First-principles data

VNb2TaO8 (P2/m), -1% (100) biaxial strain by PBE+U (remark: doubtful: the run may have ended in a false, metastable or unconverged electronic or spin state) => density of states within about 0.4 eV of the Fermi level 0.350 states/eV per atom, spin polarisation near the Fermi level 26.46 %, largest spin moment on one atom 2.197 μB
ZrTa7C8 (I4/mmm) by PBE (remark: doubtful) => density of states within about 0.4 eV of the Fermi level 0.293 states/eV per atom
AuCu9Sn2 (P3m1) by optB88-vdW (remark: doubtful) => density of states within about 0.4 eV of the Fermi level 0.325 states/eV per atom
Sn3ReS4Se4 (P3m1), pressure: 4 GPa by LDA => density of states within about 0.4 eV of the Fermi level 0.407 states/eV per atom
LiAgGa2 (P2/m) by LDA => density of states within about 0.4 eV of the Fermi level 0.278 states/eV per atom
HfWO4 (Pc), ε = +3% along [001], all other strain components zero by PBEsol => density of states within about 0.4 eV of the Fermi level 0.364 states/eV per atom
HfZrTi2N4 (F222) by LAK => density of states within about 0.4 eV of the Fermi level 0.390 states/eV per atom
Nb3ZrO8 (Cmmm) by PBEsol (remark: doubtful: the average over energy may be far from the value at the Fermi level itself, and can even change the other way) => density of states within about 0.4 eV of the Fermi level 0.821 states/eV per atom
CrTiHfN3 (P3m1), ε = +2.4% along [0001], all other strain components zero by PBEsol => density of states within about 0.4 eV of the Fermi level 0.353 states/eV per atom, largest spin moment on one atom 2.182 μB, energy relative to the unstrained cell 6.870 meV/atom, uniaxial stress, positive in tension 9.649 GPa
HfZrSi2Se8 (Pmm2), pressure: 7.5 GPa by PBEsol => density of states within about 0.4 eV of the Fermi level 0.287 states/eV per atom
CoNi4Si10 (I4/m), +1% biaxial strain in the (001) plane by PBEsol => density of states within about 0.4 eV of the Fermi level 0.238 states/eV per atom, mean in-plane stress, positive in tension 1.958 GPa
VMo2NbO8 (Pmmm), at 12 GPa by LAK (remark: doubtful) => density of states within about 0.4 eV of the Fermi level 0.551 states/eV per atom